Computed values

We ran PET-OMat-S+D3(BJ) (machine-learned potential) on the (11-20) facet of SrCoAsO6 (P312, no. 149) (7.3 Å film) and found that its surface energy per unit area is 0.85 J/m². We ran r²SCAN+rVV10 on Li(i)^0 in elpasolite-type K2LiFeF6 (30-atom cell, from the pure elements) (remark: doubtful: it includes the strain energy of another functional's geometry) and found that its formation energy E_f is -1.02 eV. We ran r²SCAN+SOC on Mg(Ti) (site 2 of 2) in Ni3Ti-type TiPd3 (1 in 12) and found that its average DOS within approximately ±0.4 eV of the Fermi level is 0.245 states/eV per atom. When Vac(Sn)^0 in Ag3CuCo2Sn2 intermetallic (R-3m, no. 166) (32-atom cell) is calculated with HSE06, the average DOS within approximately ±0.4 eV of the Fermi level is 0.242 states/eV per atom, the electron spin polarization in an energy window around EF is -9.12 % and the maximum site-projected spin moment is 1.973 Bohr magnetons. When B(i)^0 in PdCuSn4 intermetallic (Fmmm, no. 69) (24-atom cell) is calculated with PBEsol, the average DOS within approximately ±0.4 eV of the Fermi level is 0.414 states/eV per atom. When F(O) (site 1 of 3) in magnesium manganese oxide Mg3MnO4 (Pmmm, no. 47) (1 in 16) is calculated with PBEsol+DMFT, the largest screened d-shell local moment in the paramagnetic phase is 4.845 Bohr magnetons and the max. d-shell μ_inst is 4.861 Bohr magnetons. When Vac(Y)^0 in magnesium yttrium scandium carbide MgY2ScC (P4/mmm, no. 123) (30-atom cell, from the pure elements) is calculated with r²SCAN+D3(BJ), the formation energy E_f is 3.91 eV. We ran GAM on the (100) facet of Au2Ag3Zn6 intermetallic (C2/m, no. 12) (12.5 Å film) (remark: doubtful) and found that its work function is 4.16 eV.